First-principles data

Compound; Space group; Case; Method; Result
AgIn0.233Rh0.767O2; R-3m; random alloy; r2SCAN; "mean first-shell distance R for In–O pairs 2.16 Å; mean first-shell distance R for Rh–O pairs 2.05 Å"
CoRhMnAl; Fm-3m; random alloy; r2SCAN; "mean first-shell distance R for Co–Mn pairs 2.50 Å; mean first-shell distance R for Co–Al pairs 2.52 Å; mean first-shell distance R for Rh–Mn pairs 2.57 Å; mean first-shell distance R for Rh–Al pairs 2.56 Å"
Zr2Si0.25Rh0.75; I4/mcm, no. 140; statistically disordered mixed crystal; r2SCAN; "mean first-shell distance R for Zr–Si pairs 2.81 Å; mean first-shell distance R for Zr–Rh pairs 2.82 Å; mean nearest-neighbour Si–Si distance 2.73 Å; mean first-shell distance R for Si–Rh pairs 2.71 Å; mean nearest-neighbour Rh–Rh distance 2.77 Å"
Hf5Ge0.75Sn2.25; P63/mcm, no. 193; statistically disordered mixed crystal; r2SCAN; "mean first-shell distance R for Hf–Ge pairs 2.88 Å; mean first-shell distance R for Hf–Sn pairs 2.97 Å; mean nearest-neighbour Ge–Ge distance 3.39 Å; mean first-shell distance R for Ge–Sn pairs 3.39 Å; mean nearest-neighbour Sn–Sn distance 3.34 Å"
Ir1−xPtx (x = 0.746); Fm-3m, no. 225; statistically disordered mixed crystal; r2SCAN; "mean nearest-neighbour Ir–Ir distance 2.73 Å; mean first-shell distance R for Ir–Pt pairs 2.76 Å; mean nearest-neighbour Pt–Pt distance 2.78 Å"
(FexCr1−x)2O3 (x = 0.75); R-3c, no. 167; statistically disordered mixed crystal; r²SCAN+U; "mean first-shell distance R for Fe–O pairs 2.03 Å; mean first-shell distance R for Cr–O pairs 2.00 Å"
Y2Mo0.75Ti1.25O7; I41/a; random alloy; r²SCAN+U; "mean first-shell distance R for Mo–O pairs 2.03 Å; mean first-shell distance R for Ti–O pairs 1.97 Å"
Sr2Cu0.75Pd0.25O3; Immm; random alloy; r2SCAN; "mean first-shell distance R for Cu–O pairs 1.95 Å; mean first-shell distance R for Pd–O pairs 2.03 Å"
CuxAg1−xGaSe2 (x = 0.875); I-42d, no. 122; statistically disordered mixed crystal; r2SCAN; "mean first-shell distance R for Cu–Se pairs 2.41 Å; mean first-shell distance R for Ag–Se pairs 2.59 Å"
GaSb0.489As0.511; F-43m; random alloy; r²SCAN+rVV10; "mean first-shell distance R for Ga–Sb pairs 2.62 Å; mean first-shell distance R for Ga–As pairs 2.48 Å"
Ag1.5Cu0.5CdSiS4; Pmn21; random alloy; r2SCAN; "mean first-shell distance R for Ag–S pairs 2.54 Å; mean first-shell distance R for Cu–S pairs 2.34 Å"
GdxY1−xTaO4 (x = 0.75); C2/c, no. 15; statistically disordered mixed crystal; r2SCAN; "mean first-shell distance R for Gd–O pairs 2.40 Å; mean first-shell distance R for Y–O pairs 2.37 Å"